orthorhombic Hf2ZrVO8 (hafnium zirconium vanadium oxide) (Cmmm), (001) in-plane biaxial strain of -1.2% by DFT-PBEsol → net spin moment 0.08 Bohr magnetons per atom
cubic Sr2HfSnO6 (strontium hafnium tin oxide) (Fm-3m), at 6 GPa by DFT-PBE (remark: without LO-TO splitting) → highest phonon wavenumber at q = 0 (without LO–TO splitting) 855 cm-1